crystal, symmetry, system, theory, remark, result
hydroxylated (1̄11) surface of monoclinic ZrO₂ with 4.5 bridging OH groups per nm², -, "C atom (bonded to 2 H, O and C) of intact adsorbed EtOH, 0.75 nm⁻² coverage", r2SCAN ΔSCF on r2SCAN+rVV10 geometries, not checked against measurements; a bond of the surface opens, "core-level C 1s binding-energy shift (relative to C bonded to 2 H, O and C in gaseous EtOH) -1.10 eV; initial-state part of the C 1s shift (relative to C bonded to 2 H, O and C in gaseous EtOH) 0.43 eV; final-state (screening) part of the C 1s shift (relative to C bonded to 2 H, O and C in gaseous EtOH) -1.53 eV"
periodic (001) heterostructure of rutile-structured TiO₂ and SiO₂, -, "3/1 periodicity in cation planes, stress-free lattice of Amm2 symmetry, a ≤ b taken along the ideal rutile axes", PBEsol on r2SCAN+rVV10 geometries, not checked against measurements, "average Born effective charge of Ti along the a axis 5.54 e; avg. Ti Born effective charge (BEC, bb component) 5.54 e; mean titanium Born dynamical charge along c 6.92 e; average Born effective charge of Si along the a axis 4.73 e; avg. Si Born effective charge (BEC, bb component) 4.73 e; mean silicon Born dynamical charge along c 5.14 e"
elementary step *Al(N(CH₃)₂)(CH₃O) → *Al(N(CH₃)₂) + *CH₃O on Al₃Ta(110) (Al termination), -, -, optB88-vdW//rev-vdW-DF2, this method puts whole depositions too far uphill, "reaction energy relative to isolated adsorbed species, without coadsorbate interactions 0.52 eV"
Al(CH₃)Cl₂(ads) → AlCl₂(ads) + CH₃(ads) on RuAl(100) with Al termination, -, -, optB88-vdW//rev-vdW-DF2, this method puts whole depositions too far uphill, "reaction energy relative to isolated adsorbed species, without coadsorbate interactions 0.71 eV"
polar orthorhombic (Pca21) ZrO₂ with Mg on 3.12% of the cation sites and compensating vacancies on 1.56% of the O sites, -, "(001) film, -2% biaxial strain, Zr₃₁MgO₆₃ SQS cell, homogeneous polarization switching via Pbcm with O crossing the cation planes", r2SCAN+rVV10, not checked against measurements, "ferroelectric switching barrier 117.8 meV per formula unit; end-point energy difference of the switching path (final minus initial) at fixed dopant arrangement 0.0 meV per formula unit; ½ΔP on switching, c-axis component 64.0 μC/cm2"
cubic Y2O3, Ia-3, interstitial N, DD-RSH-CAM, a lower state may be missing; a charge may not be stable; the host's gap may be too wide; this method missed its lab check, trap level E_t − E_v (2+/+) 3.09 eV; trap depth E_c − E_t (2+/+) 3.99 eV; trap level E_t − E_v (+/0) 3.16 eV; trap depth E_c − E_t (+/0) 3.92 eV
the reaction Al(N(CH3)2)(dmap)* → Al(N(CH3)2)* + dmap* on Al/Ni-terminated NiAl(110), -, dmap: 1-dimethylamino-2-propoxide, harmonic transition-state theory on r2SCAN+rVV10//rev-vdW-DF2, the same calculation in rev-vdW-DF2 missed its lab check on barriers; a much lower path may exist; DFT didn't follow the whole path, "lg(k_fwd/s⁻¹) at 200 °C -4.8; lg(k_fwd/s⁻¹) at 300 °C -1.4; lg(k_fwd/s⁻¹) at 400 °C 1.0; log10(k_rev/s⁻¹) at 300 °C, per site at unit coverages 6.6"
Cl⁻ + MoCl₂(NH₂)⁺ ion-pair channel of gas-phase MoCl₃(NH₂) under electron impact, -, -, ωB97M-V//ωB97X-D3(BJ), not checked against measurements, thermochemical onset at 0 K 8.06 eV
wurtzite beryllia, "P6₃mc, no. 186", "vacancy on Be's site, q = -2, without phonon-carrier scattering, orientational average", PBEsol (partly with r2SCAN force constants) + T-matrix and Boltzmann transport, the same calculation in r2SCAN missed its lab check on dopants that give free carriers; the defect's scattering is probably a little low; a lower structure may have been missed; this charge state may not be the stable one, "lattice thermal conductivity at room temperature for a defect concentration of 1 × 10¹⁷ cm⁻³ 371 W/(m K); lattice thermal conductivity κ_L (300 K, 1e18 defects/cm³) 366 W/(m K); phonon thermal conductivity at room temperature and a defect density of 1 × 10¹⁹ cm⁻³ 330 W/(m K); κ_latt(300 K) at a defect concentration of 1×10²⁰ cm⁻³ 189 W/(m K); κ_L at room temperature with 1 × 10²¹ defects/cm³ 68.1 W/(m K)"
HCHO adsorbed on bare monoclinic HfO2(-111), -, "coverage 0.76 per nm², intact", HSE06-D3//r2SCAN+rVV10, a bond of the surface opens, "adsorption energy, defined as E(adsorbate/surface) − E(surface) − E(free adsorbate) -1.96 eV"
the reaction CH2CHO* → CH2CO* + H* on Mo(110), -, -, r2SCAN+rVV10//rev-vdW-DF2, the same calculation in rev-vdW-DF2 missed its lab check, E_a from the adsorbed reactant 0.58 eV
"ZnO (wurtzite), Mg content 33.3% of cation sites", -, "stress-free, Zn₃₂Mg₁₆O₄₈ SQS supercell, one configuration, monodomain", DFT (PBEsol), not checked against measurements, stiffness coefficient C11 197 GPa; stiffness coefficient C12 115 GPa; stiffness coefficient C13 102 GPa; stiffness coefficient C33 190 GPa; stiffness coefficient C44 40 GPa
low-cristobalite SiO₂(101) with 4.9 F per nm², -, "ligand transfer F* + SiCl(CH3)3 → Cl* + SiF(CH3)3, which hands Cl to a top Si atom (originally bonded to 3 O and 1 F), 1.63 nm² surface cell", transition-state theory on RPBE//r2SCAN+rVV10, r2SCAN+rVV10 missed its lab check on barriers, log10 of the reaction rate per free site (s⁻¹) from the gas at 1 Torr and 150 °C -27.6; log10 of the reaction rate per free site (s⁻¹) from the gas at 1 Torr and 250 °C -22.3; log10 of the reaction rate per free site (s⁻¹) from the gas at 1 Torr and 350 °C -18.6
polar orthorhombic (Pca21) Hf₀.₅Zr₀.₅O₂ with La on 6.25% of the cation sites and compensating vacancies on 1.56% of the O sites, -, "(001) growth plane, -2% biaxial strain, disorder represented by a single quasi-random Hf₁₅Zr₁₅La₂O₆₃ supercell", r2SCAN meta-GGA, not checked against measurements, "mean static dielectric constant at fixed strain 23.7; low-frequency dielectric constant along the growth direction at constant strain 27.7; direction-averaged optical permittivity 4.85; ε_11^S (static, a = long axis) 20.2; ε_b at fixed strain (static) 23.2; ε_33^S (static, polar axis c) 27.7"
dissociation of adsorbed SiH₄ into SiH₃* and H* on Si-terminated TaSi₂(101̄2), -, -, optB88-vdW//rev-vdW-DF2, not checked against measurements, "reaction energy relative to isolated adsorbed species, without coadsorbate interactions -0.50 eV"
dizirconium silicide (Zr₂Si), "I4/mcm, no. 140", -, HSE06 hybrid DFT, not checked against measurements, "ρ₀λ product along a (constant mean free path approximation) 31.5 ×10⁻¹⁶ Ω m²; (ρ₀λ)_c, constant mean free path 11.8 ×10⁻¹⁶ Ω m²; (ρ₀λ)_avg, average over transport directions, constant mean free path 20.3 ×10⁻¹⁶ Ω m²"
"a-SiOₓ (x = 1.75, Si₄₀O₇₀ model)", -, "one H2O molecule, at rest in the deepest energy well of a single cell, centered 2.84 Å from the closest atom of the undisturbed matrix, with a closest contact of 2.13 Å between H and O", r2SCAN+rVV10, the glass is a bond-switching model, maximum guest harmonic frequency in the frozen-host approximation 3810 1/cm; 2nd highest harmonic frequency of the guest (host atoms fixed) 3710 1/cm; 3rd highest guest harmonic frequency in the frozen-host approximation 1610 1/cm; 4th highest harmonic eigenfrequency of the guest with the glass immobilised 480 1/cm; 5th highest harmonic eigenfrequency of the guest with the glass immobilised 430 1/cm; 6th highest harmonic eigenfrequency of the guest with the glass immobilised 230 1/cm
Mo adatom on Ti(0001), -, -, r2SCAN+rVV10, this method missed its lab check on barriers; functionals disagree on its spin, "E_d (hopping, easiest direction) 0.053 eV"
gas-phase reaction SbF → Sb + F, -, -, a collision-limit estimate on PBE0-D3(BJ), not checked against measurements, "log10 k_∞ (s⁻¹), upper bound, 200 °C -28.7; log10 k_∞ (s⁻¹), upper bound, 300 °C -21.1; log10 k_∞ (s⁻¹), upper bound, 400 °C -15.7"
gaseous Cu(hfac)(PF3), -, hfac: hexafluoroacetylacetonato, PBE0-D3(BJ), -, μ 2.37 D; E_HOMO -7.74 eV; calculated ε_LUMO − ε_HOMO 5.13 eV; ZPE correction to the electronic energy 204.6 kJ mol⁻¹; S⦵(298 K) 592 J/(mol K); harmonic frequency of the mode with the highest IR intensity 918 1/cm
titanium disilicide (TiSi₂), "Fddd, no. 70", "Cᵢ, cell axes in order of increasing length a, b, c", r2SCAN meta-GGA, not checked against measurements, "ΔE_f relative to the most stable C site (Ti-rich limit set by E_f = 0 for a native defect) 0.00 eV; ΔE_f relative to the most stable C site (Si-rich limit set by E_f = 0 for a native defect) 0.01 eV; defect formation energy relative to the lowest-energy C site, with chemical potentials halfway between their extremes 0.00 eV"
gas-phase dissociative ionization e⁻ + Se2 → Se⁺ + Se + 2 e⁻, -, parent molecule: diselenium, r2SCAN-D4//ωB97X-D3(BJ), not checked against measurements, thermochemical onset at 0 K 13.45 eV
solid Ga(NMe3)H3, -, "molecular crystal, space group R3", r2SCAN+rVV10//rev-vdW-DF2, the same calculation in rev-vdW-DF2 missed its lab check on differences between like compounds; melting and decomposition are ignored, log10(p_vap/Pa) at -50 °C -1.3; log10(p_vap/Pa) at 0 °C 1.4; log10(p_vap/Pa) at 25 °C 2.5; log10(p_vap/Pa) at 50 °C 3.3; subl. temp. (VP = 1 mmHg) 289 K
"Ge(100)-(2×1), with one OH and one H on each dimer, and every OH on the same side of the row", -, "band of the antisymmetric Hf-Cl stretch of Cl bonded to Hf (one mode per cell) at the reacting site after the step O-H* + HfCl4 → O-HfCl3* + HCl, 1.3 nm² cell", rev-vdW-DF2, not checked against measurements; the product may have lower forms, infrared intensity per cell for polarization perpendicular to the surface 14 km/mol